DFT results

gas-phase dissociative electron attachment e⁻ + WCl5(OSiMe3) → WCl5⁻ + OSiMe3 by B2GP-PLYP-D3(BJ)//ωB97X-D3(BJ) (remark: not checked against measurements) → thermodynamic threshold energy at 0 K 0.65 eV
gaseous LaCl3(PMe3), name: trichloro(trimethylphosphine)lanthanum by ωB97M-V without VV10//ωB97X-D3(BJ) (remark: not checked against measurements) → average static electronic dipole polarizability 22.6 Å^3
cubic diamond (carbon), substitutional iridium, charge 0, spin 1/2, about C3v symmetry, nucleus: C with 4 C at 1.50 to 1.56 Å and 1 Ir at 2.50 Å, 2.5 Å from the atom with the most spin, mean of 3 alike by r2SCAN on HSE06 geometries (remark: in a test radical the isotropic part was over 25% off the all-electron value) → carbon-13 contact hyperfine coupling -15.2 MHz, dipolar ¹³C hyperfine coupling constant T (A∥ = a_iso + 2T) 0.63 MHz
amorphous Ga2O3, O atom (bonded to 3 Ga; 2.80 Å from the defect) at interstitial H (charge -1; as a hydroxyl; nearest metals Ga at 2.4 Å, Ga at 2.4 Å, Ga at 2.5 Å, Ga at 3.0 Å and Ga at 3.2 Å) by DFT-r2SCAN (remark: such values missed their lab check; a learned potential made the glass; metals trap two of the electrons) → ¹⁷O NMR quadrupolar coupling parameter C_Q 5.57 MHz, electric-field-gradient (EFG) asymmetry η 0.15
hydroxylated wurtzite ZnO(0001), with 5.6 bridging OH per nm², band of the Zn-O stretch of OH bonded to Hf and Zn (mixed with the Zn-O stretch of O bonded to Hf and Zn; one mode per cell) at the reacting site after the step O-H* + HfCl4 → O-HfCl3* + HCl, 1.1 nm² cell by r2SCAN+rVV10 (remark: the slab has an unscreened polarization field; the product may have lower forms) → mean length of the bonds involved in the stretch 1.971 Å, axial component of the bond's Cartesian interatomic force constant 5.5 eV/Å², contribution of the assigned motion to the band 78 %
α-aluminum(III) oxide [R-3c, #167], carbon–zirconium complex (C_O–Zr_Al), charge 0, spin 1/2, about C1 symmetry, nucleus: Al with 6 O at 1.85 to 1.98 Å, 4.56 Å from the atom with the most spin by PBEsol on HSE06 geometries → ²⁷Al nuclear quadrupole coupling constant (NQCC) 2.05 MHz, net unpaired spin inside the atomic Voronoi polyhedron 0.003 electrons
bare (100) face of TiN, reacted PCl3 (split into Cl2P (on Ti) and Cl (on Ti)), coverage = 0.86/nm2 by r2SCAN on r2SCAN+rVV10 geometries (remark: other products may be lower) → adsorbate-modified work function 4.21 eV
subsurface S_i at the Al-terminated γ-TiAl(110) surface, indices of the four-atom cell, 1.5 S atoms/nm², most stable site up to 2.15 Å deep by rev-vdW-DF2 (remark: this method missed its lab check on pure metals; metastable, as a structure with a displaced host atom lies lower) → absorption energy E_abs (S from gaseous H2S minus H2, negative values exothermic) -0.11 eV, ΔE relative to on-surface S 2.19 eV
B on Si's site near the interface of pseudomorphic Si0.75Ge0.25 on Si(001), site with 4 bonded Si neighbours, 2.0 Å into Si from interface 1 by DFT-HSE06 (remark: one site in one model) → net spin moment, q = -1 0.00 Bohr magnetons, distance from the B atom to its nearest bonded neighbor, Si, in the -1 charge state 2.076 Å, q_IAO(B), charge state -1 -0.79 e
ferroelectric lithium metaniobate [R3c, #161], platinum substitutional on niobium by DFT-r2SCAN → shortest Pt–O bond length, q = +2 1.89 Å, displacement of Pt from the lattice site in charge state +2 0.13 Å, shortest Pt–O bond length, q = +1 1.89 Å, displacement of Pt from the lattice site in charge state +1 0.13 Å, shortest Pt–O bond length, q = -1 2.00 Å, displacement of Pt from the lattice site in charge state -1 0.17 Å
IrAl(110)/wz-ZnO(0001)/IrAl(110) stack in short circuit, 8 cation planes in the film, lattice mismatch taken up by straining the CsCl-type IrAl, sharp-interface monodomain model by r2SCAN+rVV10 (remark: not checked against measurements; the electrode is strained by up to 6.5%; an electrode reconstructed) → mid-film strain along the film normal, referenced to bulk with identical in-plane lattice constants 0.1 %
zinc-blende ZnS(110) surface with one H2S for every top-layer Zn, a third of them dissociated into SH and H, N atom (in C5H16NSi, which has no bond to the surface; bonded to H, 2 C and Si; donating an H bond to S) of reacted SiMe3(NMe2) (turned into C5H16NSi (with H from the slab, with no bond to the surface)), coverage = 0.82/nm2 by r2SCAN ΔSCF on r2SCAN+rVV10 geometries (remark: not checked against measurements; the surface is metastable, as it has a lower form; other products may be lower) → XPS chemical shift of N 1s with respect to N bonded to 2 C and one Si in gaseous (dimethylamino)trimethylsilane 2.58 eV, initial-state shift ΔE_init(N 1s) relative to N bonded to 2 C and Si in a free Me3SiNMe2 molecule 3.85 eV, N 1s XPS shift, final-state part (ref. N bonded to 2 C and 1 Si in SiMe3(NMe2) gas) -1.27 eV
disilicon dinitride oxide, N PKA, sinoite lattice with c < b < a, 3-fold Si-coordinated site, cell size 200 atoms, temperature 0 K, knock-on direction ca. 3° from antiparallel to a site-to-neighbour bond, 60° off the vector to a bonded neighbour, 14° off the c axis, N atom 2.5 Å ahead with a lateral offset of 1.1 Å, one simulation with 15.7 eV transferred to the struck atom by PBEsol on r2SCAN geometries (remark: not checked against measurements) → maximum potential energy along the trajectory relative to the perfect crystal 11.66 eV
polar orthorhombic hafnium(IV) oxide [Pca21, #29], fluorine–lanthanum complex (F_O–La_Hf), charge -1, spin 1/2, on the O site with 3 Hf at a mean 2.10 Å, about C1 symmetry, nucleus: Hf with 6 O at 2.07 to 2.40 Å and 1 F at 2.15 Å, with the most spin by DFT-HSE06 (remark: hardly checked against measurements for such a metal; this charge is never the stable one; the electron may be partly the host's own; the orbital term is left out, and may be large; the isotropic part lacks core polarization) → isotropic hyperfine coupling constant of ¹⁷⁷Hf 6.59 MHz, ¹⁷⁷Hf dipolar HFC A_dip (A∥ = A_iso + 2A_dip) 7.57 MHz
C on Si's site with added H near the interface of SiO2 on 4H-SiC(11-20), 6.8 Å into the 4H-SiC from interface 1 by HISS (remark: one site in one model; not checked against measurements) → passivation energy (negative if exothermic) relative to molecular H2, for EF at the 4H-SiC mid-gap 0.47 eV
amorphous In-Zn-O with In:Zn = 2:1, O atom (of a hydroxyl; neighbours In at 2.14 Å (which has 5 O), In at 2.24 Å (6 O); H at 0.992 Å; 0.99 Å from the defect) at two interstitial H from a split H2 (charge 0; as one H on metal and a hydroxyl; the metals nearest to either H are Zn at 1.6 Å, Zn at 1.7 Å, In at 2.6 Å, Zn at 2.6 Å and In at 2.6 Å) by HSE06 on r2SCAN geometries (remark: such values missed their lab check; a learned potential made the glass; the sign means little, as η is near 1) → ¹⁷O NMR quadrupolar coupling parameter C_Q 5.08 MHz, electric-field-gradient (EFG) asymmetry η 0.77